Compound & Space group & Case & Theory & Result \\
\hline
Cs$_{2}$LaAgI$_{6}$ & P$\bar{3}$m1, no. 164 & - & HSE06 & calculated lowest direct band-gap energy E$_{dir}$ 3.672 eV; orientationally averaged effective hole mass (harmonic average) 1.282 m_e; elastic modulus C$_{11}$ 16.31 GPa; elastic modulus C$_{12}$ 6.56 GPa; elastic modulus C$_{13}$ 4.22 GPa; elastic modulus C$_{33}$ 19.62 GPa \\
Sr$_{2}$Ca$_{2}$IBr$_{7}$ & Cm, no. 8 & - & HSE06+D3(BJ) & calculated lowest direct band-gap energy E$_{dir}$ 5.215 eV \\
KLi2Sb & R3m & - & HSE06 & calculated lowest direct band-gap energy E$_{dir}$ 0.988 eV \\
Rb$_{2}$Mg$_{2}$PBi & P4mm, no. 99 & - & B3PW91 & calculated lowest direct band-gap energy E$_{dir}$ 1.707 eV \\
Ba$_{2}$Te$_{2}$SeS & P1, no. 1 & -2.4% biaxial strain in the (001) plane & GW (G₀W₀@r2SCAN) & calculated lowest direct band-gap energy E$_{dir}$ 1.928 eV \\
CaGeTe2 & R-3m & at 2 GPa & HSE06 & calculated lowest direct band-gap energy E$_{dir}$ 2.089 eV \\
Ga$_{8}$P$_{7}$As & R3m, no. 160 & on the lattice of Al8P7As & HSE06 & calculated lowest direct band-gap energy E$_{dir}$ 2.136 eV \\
InAl$_{2}$P$_{3}$ & I$\bar{4}$m2, no. 119 & - & PBEsol+D3 & calculated lowest direct band-gap energy E$_{dir}$ 1.677 eV \\